DFT results

1. Zn$_{4}$As$_{5}$P$_{3}$ (P1): PET-OMat-S+D3(BJ) (machine-learned potential) speed of sound (shear waves, polycrystal) 2.806 km s⁻¹, Debye temperature from elastic wave velocities 331.7 K
2. Cs$_{3}$RbTe$_{2}$Cl$_{8}$Br$_{4}$ (P-4m2): PET-MAD-S 1.6 (machine-learned potential) speed of sound (shear waves, polycrystal) 1.385 km s⁻¹, Debye temperature from elastic wave velocities 141.9 K
3. Rb$_{2}$TiBr$_{2}$Cl$_{4}$ (I4/mmm): DFT-PBEsol speed of sound (shear waves, polycrystal) 1.458 km s⁻¹, Debye temperature from elastic wave velocities 158.6 K
4. Ag4Hg2Sn2SeS7 (P1): SevenNet-0 (machine-learned potential) speed of sound (shear waves, polycrystal) 1.286 km s⁻¹, Debye temperature from elastic wave velocities 146.3 K